DFT results

formula, case, functional, remark, binding energy (positive if bound) relative to a free H atom (charge +2 before and after) [eV]
H-decorated O vacancy near the interface of amorphous SiO2 on amorphous InGaZnO4 (interface model 2), 3.2 Å into the a-InGaZnO4 from interface 1, HISS, one site in one model; a nearby site is lower; a lower state of another sort isn't counted; a lower structure may be missing; the passivant doesn't stay bonded at the defect; includes a wider rearrangement of the stack; not checked against measurements, 2.92